First-principles data

## diamond-cubic germanium, Al_Ge-S_Ge complex, spin magnetic moments of 0 and 1 μB in charge states +1 and 0, respectively
r²SCAN results
remark: depends on the cell's size; such energies were too low in their lab check
vertical PL energy, conduction band electron captured by the defect at q = +1: 0.15 eV
vertical optical transition energy for electron ionization at q = 0: 0.20 eV
vertical emission energy for radiative hole capture at charge state 0: 0.25 eV
E_opt (vertical), hole photoionization to the valence band from charge +1: 0.30 eV

## interstitial B at the Σ5 (210)[001] symmetric tilt grain boundary in CsCl-type NiAl, one B atom per 0.37 nm² of boundary, pulled along its normal at 0 K with the lateral lattice held, 88-site bicrystal 5.7 Å across at its narrowest with boundaries 14 Å apart
PBEsol results
remark: not checked against measurements; usually a few % past an instability
ideal strength in tension, taken as the highest normal stress: 20.2 GPa

## SnSSe/PtSe2 heterobilayer (SnSSe on top, ordered S-Sn-Se from the bottom) under interlayer sliding from AbC AcB to AbC BaC stacking, bottom-up stacking notation, uppercase anions, strained into a commensurate 1×1 cell
r2SCAN+rVV10 results
remark: not checked against measurements
a: 3.711 angstrom
ε_biax(PtSe2 layer): 0.63 %
in-plane strain of the SnSSe layer (S-Sn-Se from the bottom), biaxial: -0.69 %
absolute value of the vacuum potential step across an isolated SnSSe layer held at this lattice: 0.303 V
change in the electrostatic potential step (top vacuum minus bottom vacuum): -184.1 mV
2D switchable OOP polarization (half the absolute change in dipole moment per area): 0.815 pC/m

## unmodified AlN (10-10) surface, ordered monolayer of the alcohol C10H5F17O (R-OH → RO* + H*, R = 1H,1H,2H,2H-perfluorodecyl, H* on a surface anion), 2.59 molecules per square nanometre, with 2 in the computational cell
r2SCAN+rVV10 on rev-vdW-DF2 geometries results
remark: this kind of calculation missed its lab check; such changes were mostly too negative
coating-induced vacuum level shift without band bending: -0.62 eV

## the gas-phase abstraction Ta(CH3O)5 + Cl → Ta(CH3O)4(HCHO) + HCl
r2SCAN-D4//ωB97X-D3(BJ) results
remark: the same calculation in ωB97M-V missed its lab check on transition metals' reaction enthalpies
ΔH_rxn at 298 K: -58.3 kJ mol⁻¹

## reaction Cu(Me-amd)* → Cu(CH3NC(CH3)NCH2)* + H* on Al-terminated θ-CuAl2(001) precovered with 15.7 Al per nm², 1.46 nm² cell, Me-amd: N,N'-dimethylacetamidinate
optB88-vdW//rev-vdW-DF2 results
remark: the same calculation in rev-vdW-DF2 missed its lab check on clean surfaces' barriers; the surface itself rearranges; no saddle was found on the path
top of the proposed energy profile, with the gas-phase reactant as the zero of energy: -3.34 eV

## bare Mo(110), band of the umbrella of CH3 bonded to three Mo (mixed with the antisymmetric deformation of CH3 bonded to three Mo; one mode per cell) at the reacting site after the step NMe2* → NMe* + CH3* (earlier: NMe2 is adsorbed alone), 1.1 nm² cell
r2SCAN+rVV10 results
remark: not checked against measurements; the product may have lower forms
IR band intensity per simulation cell (electric field along the surface normal): 17 km/mol

## dried amorphous SiO2, with strained, exposed Si and 1.4 free OH per nm², reaction O-H* + SiH3(NiPr2) → O-SiH3* + HNiPr2 (first ligand exchange), 1.45 nm² cell
transition-state theory on r2SCAN+rVV10 results
remark: this method missed its lab check on barriers; a more strongly bound state lies off this path; may bind too strongly, as part of the slab is held; one patch of a glass that a learned potential made; the gas binds more strongly elsewhere, from where a barrier would be higher
log10 k for the surface reaction of the adsorbed reactant (k in s⁻¹, 100 °C): 7.9
log10 k for the surface reaction of the adsorbed reactant (k in s⁻¹, 200 °C): 8.8
log10 k for the surface reaction of the adsorbed reactant (k in s⁻¹, 300 °C): 9.4
log10 k for the surface reaction of the adsorbed reactant (k in s⁻¹, 400 °C): 9.8

## vapor-phase reaction Cp₂WH₂ + TiCl4 ⟶ Cp₂W(H)Cl + TiHCl3
transition-state theory with Eckart tunneling on PW6B95-D3(BJ)//ωB97X-D3(BJ) results
remark: not checked against measurements
base-10 logarithm of the limiting high-pressure rate constant k∞ in cm³ molecule⁻¹ s⁻¹ at 100 °C: -26.0
base-10 logarithm of the limiting high-pressure rate constant k∞ in cm³ molecule⁻¹ s⁻¹ at 200 °C: -23.8
base-10 logarithm of the limiting high-pressure rate constant k∞ in cm³ molecule⁻¹ s⁻¹ at 300 °C: -22.3
base-10 logarithm of the limiting high-pressure rate constant k∞ in cm³ molecule⁻¹ s⁻¹ at 400 °C: -21.3

## MoF6/Al(111), clean surface, molecular adsorption, coverage 0.91 nm⁻²
r2SCAN+rVV10 results
remark: at best metastable, as a reacted form is lower in r2SCAN+rVV10
shortest F_ads–Al_surf bond distance: 1.78 angstrom
largest-magnitude change in Mo-F bond length on adsorption (signed): 0.317 angstrom

## amorphous InGaZnO4, reaction Zn-O + NH3 → Zn-NH2 + H-O of one molecule with one Zn-O bond, at one 1.97 Å bond picked as typical, with the attacked Zn bonded to 5 O, and the leaving O to 1 Zn and 3 In at angles of 92°, 115° and 139° to the bond
rev-vdW-DF2 on r2SCAN+rVV10 geometries results
remark: not checked against measurements; a learned potential made the glass; other bonds change too; the search is unsure in glasses with a metal
pre-reaction complex (PRC) formation energy from the free gas molecule and the empty glass host: 0.12 eV

## amorphous oxide of Ga and Zn in the atomic ratio 1:2, O atom (bonded to 4 Zn; 2.84 Å from the defect) at an O vacancy (charge +2; the missing O was bonded to 2 Ga and 2 Zn; nearest metals Zn at 2.1 Å, Ga at 2.5 Å, Ga at 2.6 Å, Ga at 2.6 Å and Zn at 2.7 Å)
LAK on r2SCAN geometries results
remark: such values missed their lab check; a learned potential made the glass
NQCC C_Q for ¹⁷O: 2.47 MHz

## cubic GaAs (gallium arsenide) (space group F-43m), Sb substituting for As at the Ga core of a 30° Shockley partial, Burgers vector 1/6⟨112⟩, line along ⟨110⟩, glide plane (111), core structure: glide set, with its core atoms paired along the line, one defect per 16.0 Å of line
HSE06 on r2SCAN geometries results
remark: the same calculation in r2SCAN missed its lab check in Si
dislocation binding energy of the defect with charge 0, positive if attractive: 0.24 eV

## product complex of PtF6 + CH3CH(CH3)OH → Pt(CH3CH(CH3)O)F5 + HF (gas-phase protolysis), multiplicity = 3
PBE0-D3(BJ)//ωB97X-D3(BJ) results
remark: not checked against measurements; strong spin-orbit coupling is left out
298 K enthalpy referenced to the isolated reactants: -179.2 kJ mol⁻¹

## amorphous oxide of In and Ga in the atomic ratio 2:1, O atom (bonded to 3 Ga; 3.86 Å from the defect) at interstitial H (charge +1; as a hydroxyl; nearest metals In at 2.5 Å, Ga at 2.6 Å, In at 2.6 Å, Ga at 2.8 Å and In at 2.8 Å)
r²SCAN results
remark: not checked against measurements; a learned potential made the glass; without the cell's charged background, about 0.2 eV higher per unit of positive charge; with the core hole its sign may differ
O 1s XPS binding energy shift (initial-state approximation) referenced to the mean of all O sites in the defect-free film: 0.37 eV
defect-induced initial-state shift in the O 1s binding energy of the same atom: 0.14 eV

## the reaction Ta(NH3)Cp(CO)4* → Ta(NH3)Cp(CO)3* + CO* on N-terminated ε-TaN(10-11)
harmonic transition-state theory on RPBE//rev-vdW-DF2 results
log₁₀ of the forward rate constant kf (s⁻¹) at 200 °C: 10.9
log₁₀ of the forward rate constant kf (s⁻¹) at 300 °C: 11.2
log₁₀ of the forward rate constant kf (s⁻¹) at 400 °C: 11.4
log10(k_rev/s⁻¹) at 300 °C, per site at unit coverages: 6.1

## cubic NiSi2 (nickel disilicide) (space group Fm-3m), interstitial silver diffusion
r²SCAN results
remark: not checked against measurements
migration energy for three-dimensional diffusion: 1.03 eV
solution energy at the highest saddle point, relative to bulk Ag: 5.69 eV

## a-Si2N2O with coverages of 1.7 nm⁻² for NH2, 3.4 nm⁻² for OH and 3.4 nm⁻² for NH, etch step (*NH)(*O)Si(OH)2 + H2O(g) → (*NH)Si(OH)3 + *OH (H2O breaking the Si-O back bond, with a neighbouring group of the surface as the proton's relay; once the site has reacted with 1 H2O), four-coordinate Si site, Si-O = 1.62/1.63/1.66 Å and Si-N = 1.71 Å in the initial state, 1.66 Å bond dissociates, 1.18 nm² periodic cell
rev-vdW-DF2//r2SCAN+rVV10 results
remark: not checked against measurements; one patch of a glass that a learned potential made; one site of one small amorphous model; the surface is metastable, as it has a lower form
pre-reaction adsorption energy (negative = favorable): -0.73 eV
reaction energy ΔE at the best site identified (product minus isolated reactants): -0.22 eV

## homogeneous gas-phase protolytic reaction between Sc(NH2)Cl2 and NH3 producing Sc(NH2)2Cl and HCl
ωB97X-D3(BJ) results
reaction entropy change ΔS at 298 K and a pressure of 1 bar: -0.4 J/(mol K)
ΔZPE of reaction: -11.8 kJ mol⁻¹

## metathesis reaction SnH3(CH3) + AlH3 → SnH4 + AlH2(CH3) in the gas phase
CCSD(T)//ωB97X-D3(BJ) results
remark: not checked against measurements; its basis overbinds saddles with such heavy atoms, so the barrier is probably too low
enthalpy of the singlet transition state relative to the separated reactants at 298 K: 43.7 kJ mol⁻¹

## gas-phase dissociative ionization e⁻ + ScCl2(NHtBu) → ScCl(NHtBu) + Cl⁺ + 2 e⁻
CCSD(T)//ωB97X-D3(BJ) results
remark: not checked against measurements
thermodynamic energy threshold E_thr at 0 K: 18.33 eV

## SiH3N(CH3)2 adsorbed on Si-terminated MnP-type RhSi(011) (axes b < a < c) precovered with 3.8 N(CH3)2 per nm², A = 1.58 nm²
rev-vdW-DF2 results
remark: this method missed its lab check on clean surfaces; an adsorbed state may be short-lived; it may split as it lands; it binds differently on the clean surface
change in adsorption energy relative to the clean surface (positive = weaker binding): 1.41 eV

## surface step SiH4* + F* → SiH3* + HF* on the Si-terminated (111) surface of C54 TiSi2 with 15.4 pre-adsorbed F per nm², A = 1.36 nm²
optB88-vdW//rev-vdW-DF2 results
remark: the same calculation in rev-vdW-DF2 missed its lab check on clean surfaces' barriers; the surface itself rearranges; the layer rearranges into a lower form than its reference; the layer has a lower arrangement that the search missed; may include a further rebuilding of the surface; the products may have a lower form, or attract; a lower path may have been missed
reverse reaction barrier with respect to separately adsorbed products: 0.00 eV

## gas-phase dissociative electron attachment e⁻ + PtCl2(tmeda) → PtCl2⁻ + tmeda, tmeda: tetramethylethylenediamine
B2GP-PLYP-D3(BJ)//ωB97X-D3(BJ) results
remark: not checked against measurements
thermodynamic energy threshold E_thr at 0 K: 0.11 eV